First-principles data

When the reaction Te-O + HF → Te-F + H-O of one molecule with one Te-O bond in amorphous TeO2 (at one 2.22 Å bond picked for a low transition state, with the attacked Te bonded to 4 O, and the leaving O to 2 Te at an angle of 132° to the bond, in the product) is calculated with r2SCAN+rVV10 (remark: a learned potential made the glass; other bonds change too; the molecule splits at another bond first), the net charge on the attacked Te by Bader partitioning is 2.39 e, the Bader effective charge of the departing O atom is -1.25 e, the AIM charge on the fluorine atom from the reactant molecule is -0.76 e and the transferred-H Bader charge is 0.64 e.